Computed values

sX-LDA predicts that NdBi2O4Cl (P4/mmm) has a net spin moment of 0.38 μB/atom.

r2SCAN-L predicts that WTiCrC₃ (P6̄m2) (P-6m2 order with 0% unlike pairs) (remark: doubtful: it includes the strain energy of another functional's geometry) has a heat of formation of -0.12 eV/atom.

HSE06 hybrid DFT predicts that ZnHfO3 (Amm2) has a volume of 17.0 Å^3/atom.

PET-OMat-S (machine-learned potential) predicts that Ta₂W₃N₅ (Amm2) (-1% biaxial strain in the (001) plane) has a volume of 10.5 Å^3/atom.

MS2 gives TaW2CN2 (P3m1) (remark: doubtful: it includes the strain energy of another functional's geometry) a heat of formation of -0.40 eV/atom.

BLYP predicts that Ru₂Ni₃PtAl₆ (P4/mmm) (remark: doubtful: it includes the strain energy of another functional's geometry) has a heat of formation of -0.70 eV/atom.

HSE06 hybrid DFT predicts that CsCuO (I4/mmm) has a computed minimum direct band gap of 2.482 eV, a G_VRH of 8.75 GPa, a Hill-averaged Young's modulus of 23.53 GPa, an elastic modulus C11 of 40.62 GPa, an elastic modulus C12 of 16.97 GPa and an elastic modulus C13 of 16.77 GPa.

LMBJ gives La₂NiPtO₆ (C2/m) (spins parallel) a maximum local spin moment of 1.741 μ_B.

GGA-PBEsol gives niccolite (NiAs) (+3% biaxial strain in the (10-10) plane) a lowest zone-center optical phonon frequency (negative if imaginary) of 107.1 cm⁻¹.

r2SCAN meta-GGA predicts that CsSiN (P4/nmm) (remark: doubtful: the cells may differ in a second way, such as a distortion that only some of them made, so their differences needn't come from the stated change) has a me* of 4.58 m₀.

PET-OMat-S+D3(BJ) (machine-learned potential) gives COTe (R3m) (at 2 GPa) (remark: without LO-TO splitting) a top zone-centre optical mode of 1925 cm⁻¹.

HSE12 predicts that BaCo₂F₆ (P3̄1m) (remark: doubtful: the run may have ended in a false, metastable or unconverged electronic or spin state) has a median of the energy distribution of optical transitions of 15.04 eV.

MACE-MPA-0 (machine-learned potential) predicts that CoAu₃Sn₄ (P3̄m1) has an incompressibility of 81 GPa.

r2SCAN+D3(BJ)-ATM+SOC predicts that C₄N₅S₃ (P1̄) has a density of states N(E) averaged over approximately EF ± 0.4 eV of 0.182 states/eV per atom.

r2SCAN-L predicts that Zr₃Ir₂Si₄ (C2/m) has a density of states N(E) averaged over approximately EF ± 0.2 eV of 0.436 states/eV per atom.

SevenNet-0 (machine-learned potential) predicts that ScCr₄C₄ (I4/m) has an incompressibility of 153 GPa.

PET-MAD-S 1.6 (machine-learned potential) predicts that IrCuCdGa (I4̄m2) has a G_VRH of 28.98 GPa, a Hill-averaged Young's modulus of 81.83 GPa, an elastic modulus C11 of 167.8 GPa, an elastic modulus C12 of 140.7 GPa, an elastic modulus C13 of 147.7 GPa and an elastic modulus C33 of 194.3 GPa.

HSE06 hybrid DFT predicts that AgCuHgSnTe₄ (I4̄) (-1.5% uniaxial strain along [100]) has a computed minimum direct band gap of 0.238 eV.

SCAN+rVV10 gives Li₂InBS₄ (Aem2) (remark: doubtful) a hole effective mass mh* harmonically averaged over directions of 1.159 m₀.

HISS predicts that Al₅PtNi₂ (I4/mmm) has a density of states N(E) averaged over approximately EF ± 0.2 eV of 0.158 states/eV per atom, a G_VRH of 65.32 GPa, a Hill-averaged Young's modulus of 172.9 GPa, an elastic modulus C11 of 252.7 GPa, an elastic modulus C12 of 93.75 GPa and an elastic modulus C13 of 147.0 GPa.

SevenNet-l3i5 (machine-learned potential) predicts that Ir₃PtNi₂ (P3m1) has an elastic modulus C44 of 74.21 GPa, a ν_VRH of 0.349, a longitudinal wave velocity of the polycrystalline aggregate of 4.630 km s⁻¹, a transverse elastic wave velocity in the polycrystal of 2.228 km s⁻¹ and an elastic Debye temperature θD of 309.9 K.

PBEsol+DMFT gives TiVIr6 (P-6m2) (at 20 GPa) a maximum long-time d-shell magnetic moment in the paramagnetic phase of 0.093 μ_B, a largest instantaneous d-electron local moment of 1.811 μ_B and a mass enhancement m*/m of 1.038.

HSE06+D3 predicts that LaHAt₂ (R3m) (on the lattice of LaFAt2) has an elastic modulus C33 of 11.32 GPa, an elastic modulus C44 of 2.52 GPa and a ν_VRH of 0.233.

MN15-L gives BaVCoP2 (I-4m2) (remark: doubtful) a computed Eg of 0.00 eV.

optB86b-vdW gives NbSnSi6C4Ge4 (Amm2) a density of states N(E) averaged over approximately EF ± 0.4 eV of 0.363 states/eV per atom.

GGA-PBEsol gives MnCoGe (I4mm) a net spin moment of 0.98 μB/atom. As measured, MnCoGe (TiNiSi type, Pnma) has a saturation moment per atom of 1.38 μB (approximate).

rVV10 gives MnGeCl4 (C2/m) a G_VRH of 11.33 GPa, a Hill-averaged Young's modulus of 29.38 GPa, a maximum local spin moment of 4.482 μ_B and a ν_VRH of 0.297.

mTASK predicts that Ag₂SnCl₆ (R3̄) (-2% biaxial strain in the (0001) plane) has a me* of 1.23 m₀.

GGA-PBEsol predicts that cubic perovskite KYbF3 (Pm-3m) has a volume of 16.1 Å^3/atom.

r2SCAN meta-GGA gives HfZr₂Zn₃ (P4/mmm) a lattice parameter a of 3.302 Å, a lattice constant c of 9.951 Å, a theoretical density of 8.525 g/cm^3 and a mean nearest-neighbour distance of 2.853 Å.

TASK predicts that ordered LaAl₀.₅Ga₀.₅O₃ (R3̄) has a median of the energy distribution of optical transitions of 10.57 eV.

MACE-MPA-0 (machine-learned potential) predicts that LaPd₂P (Cmmm) has a volume of 19.8 Å^3/atom.